At the GW (G0W0@PBE) level, Ga4Si3GeO14 (space group R-3m, rhombohedral) shows a computed Eg of 3.53 eV. At the LDA (VWN) level, Lu3PdNi2 (space group P4/mmm, tetragonal) (same cell size and shape as Sc3PdNi2) shows a computed Eg of 0.00 eV. At the HSE06+D3(BJ) level, C6Al2Cl10N2Se4 (space group P-1) shows a computed Eg of 1.17 eV. At the r²SCAN level, LaYPt4Ni6 (space group Immm, orthorhombic) (spin-polarized, FM) shows a computed Eg of 0.00 eV. According to HSE06, HfNbSi4C6 (space group Cm, monoclinic) has a computed Eg of 0.00 eV. At the HSE06+D3 level, C2I4O2Pt2 (space group C2/c) (at 6 GPa) shows a computed Eg of 2.12 eV. Experiment gives unstrained KTa0.5Nb0.5O3 (alloy) a band gap of 3.6 eV. At the evGW0@r2SCAN level, K2TaNbO6 (space group Cm, monoclinic) (+2% strain applied along the [001] axis) shows a computed Eg of 3.64 eV. According to SOGGA, ZnMnAsO (space group P4/nmm, tetragonal) (parallel spins) has a computed Eg of 0.00 eV. At the BEEF-vdW level, Zn2CrS4 (space group Aem2) shows a computed Eg of 0.00 eV. At the GW (G0W0@r2SCAN) level, Pb3HgS2Se2 (space group R3m) shows a computed Eg of 1.24 eV. At the r²SCAN level, MgCd3Se3Te (space group Pmm2, orthorhombic) (same cell size and shape as MgPb3Se3Te) (remark: doubtful: a control may not isolate what it is meant to, or may not be quite as described) shows a computed Eg of 0.16 eV. According to HSE06, Ti3RuZn2 (space group P4/mmm, tetragonal) (+2% strain applied along the [001] axis) has a computed Eg of 0.00 eV. At the LDA level, Pb5S2SeTe2 (space group I4mm, tetragonal) (at p = 6 GPa) shows a computed Eg of 0.00 eV. According to optB88-vdW, AgPbSeF (space group P4/nmm, tetragonal) has a computed Eg of 1.30 eV. According to PBEsol+DMFT, Fe4Co4PtNi (space group Amm2) has a computed Eg of 0.00 eV. In experiments on unstrained Si (BC8, Ia-3), the band gap is 0.03 eV (direct). According to WC, Si-III (+2.4% strain applied along the [001] axis) has a computed Eg of 0.00 eV.